Simulation summary

[transition-state theory on optB88-vdW//r2SCAN+rVV10 (no better than guessing on published processes)] bare Mo(110) versus bare amorphous HfO2, initial uptake of MoO2Cl2 with no inhibitor, precursor at 10 Pa (remark: r2SCAN+rVV10 missed its lab check on sticking probabilities; first steps on ideal surfaces, not a film's selectivity; one patch of a glass that a learned potential made; the limits are for a further step that takes 1 s or no time; this approach missed its lab check on selectivity; uptake on Mo(110) may be too high; uptake on bare HfO2 may be too high): lower limit of log10 of the uptake rate on Mo(110) over that on bare HfO2 (550 °C) = 0.0, upper limit of log10 of the uptake rate on Mo(110) over that on bare HfO2 (550 °C) = 2.2